Simulation summary

When a self-trapped hole polaron in Ca3Al2P4 (C2/c) is calculated with r2SCAN (remark: no self-trapped carrier was found), the polaron binding energy is 0.00 eV.